First-principles data

We ran PET-OMat-S (machine-learned potential) on InGaS2 (Pmn21) (-0.8% uniaxial strain along [010]) (remark: doubtful: it relaxed to a cell whose proportions differ from the given one's by over 8%) and found that its volume is 25.6 Å³/atom.
When cubic Li3PTe4 (P-43m, #215) is calculated with DFT-HSE06, the energy of formation is -0.57 eV/atom.
When tetragonal Cs2MgH4 (I4/mmm, #139) (+0.8% strain applied along the [100] axis) is calculated with DFT-r2SCAN, the lowest optical phonon at the zone centre (negative if imaginary) is 61.12 cm⁻¹.
When monoclinic In2GaAlSb4 (Pm, #6) is calculated with DFT-r2SCAN, the lowest optical phonon at the zone centre (negative if imaginary) is 33.38 cm⁻¹.
We ran DFT-r2SCAN on cubic RhSi2 (Fm-3m, #225) and found that its density of states within about 0.4 eV of the Fermi level is 0.299 states/eV per atom, its shear modulus (Hill average) is 30.08 GPa, its Young's modulus (Hill average) is 85.29 GPa, its elastic constant C11 is 190.6 GPa, its elastic constant C12 is 164.2 GPa and its elastic constant C44 is 51.71 GPa.
When cubic YZrLi2 (Fm-3m, #225) is calculated with DFT-PBEsol, the elastic Debye temperature is 285.4 K.
When tetragonal In3B2As5 (I-4m2, #119) is calculated with optB88-vdW (remark: doubtful: it includes the strain energy of another functional's geometry), the energy of formation is 0.17 eV/atom.
When Pb4HgSSe4 (R3m) is calculated with DFT-r2SCAN, the mean electron mass is 0.15 m_e.
When rhombohedral BaBi2Te4 (R-3m, #166) is calculated with HSE12, the calculated band gap is 1.16 eV.
When kesterite-type Cu2ZnGeTe4 is calculated with PBEsol+U (remark: doubtful: the gap is so narrow that the bands may be crossed or inverted), the calculated smallest direct gap is 0.133 eV.
We ran DFT-r2SCAN on orthorhombic ZrFe3Co2 (Imm2, #44) and found that its density of states within about 0.4 eV of the Fermi level is 0.782 states/eV per atom, its spin polarisation near the Fermi level is -49.58 %, its highest zone-centre vibration of the computed cell is 379.8 cm⁻¹ and its largest spin moment on one atom is 3.129 μB.
When cubic TiAg2In (Fm-3m, #225) is calculated with PET-OMAD-S (machine-learned potential), the lowest optical phonon at the zone centre (negative if imaginary) is 111.3 cm⁻¹.
When monoclinic Mn5Al2 (C2/m, #12) (under 6 GPa) is calculated with DFT-r2SCAN, the lattice constant a is 8.912 Å, the lattice constant b is 2.787 Å, the lattice constant c is 6.219 Å, the density is 7.151 g/cm³, the mean distance to the nearest neighbour is 2.360 Å and the mean distance from the Mn site to its 12 nearest neighbours is 2.525 Å.
We ran DFT-PBEsol on tetragonal Zn4As2IBr (I-4, #82) (-1.6% biaxial strain parallel to (100)) (remark: doubtful) and found that its static permittivity is 13.9.
When tetragonal Fe6SnGe (P4/mmm, #123) is calculated with DFT-PBEsol, the lowest optical phonon at the zone centre (negative if imaginary) is 115.2 cm⁻¹.
We ran SCAN+rVV10 on TiNb2B6 (R-3m) and found that its density of states within about 0.2 eV of the Fermi level is 0.255 states/eV per atom.
In experiments on unstrained Ti (P63/mmc), the electron–phonon coupling constant is 0.38 (by McMillan's formula, from Tc and Debye temperature, mu* = 0.13). When alpha-Ti (P6_3/mmc, #194) (-1.6% strain applied along the [1-100] axis) is calculated with DFT-PBEsol, the electron-phonon coupling constant λ is 0.614 and the electrons' mean free path at 300 K is 2.627 nm.
We ran DFT-PBEsol on tetragonal Mg3SeTe2 (I-4m2, #119) and found that its calculated smallest direct gap is 2.084 eV.
We ran PET-OMAD-S (machine-learned potential) on trigonal YAgSeS (P3m1, #156) (superlattice with 1/1 periodicity) and found that its elastic constant C44 is 8.20 GPa, its highest zone-centre vibration of the computed cell is 232.8 cm⁻¹, its Poisson's ratio (Hill average) is 0.375, its longitudinal speed of sound in a polycrystal is 3.955 km/s, its transverse speed of sound in a polycrystal is 1.766 km/s and its elastic Debye temperature is 207.0 K.
When cubic WFe2 (Fd-3m, #227) is calculated with DFT-r2SCAN, the lowest optical phonon at the zone centre (negative if imaginary) is 130.1 cm⁻¹.
When tetragonal RbMg4P3 (P4/mmm, #123) is calculated with DFT-PBEsol, the long-wavelength refractive index (mean over directions) is 2.599.
We ran HSE06+D3(BJ) on CdAl2S4 (R-3m) (on the lattice of MgAl2S4) and found that its lowest optical phonon at the zone centre (negative if imaginary) is 48.55 cm⁻¹.
When rhombohedral Zn2Mg2SeTe3 (R3m, #160) (+1% strain applied along the [11-20] axis) is calculated with GW (G₀W₀@r2SCAN), the calculated smallest direct gap is 2.754 eV.
We ran PET-MAD-S 1.6 (machine-learned potential) on trigonal NaLiMgS2 (P3m1, #156) and found that its elastic constant C44 is 20.82 GPa, its Poisson's ratio (Hill average) is 0.238, its longitudinal speed of sound in a polycrystal is 5.855 km/s, its transverse speed of sound in a polycrystal is 3.433 km/s and its elastic Debye temperature is 421.2 K.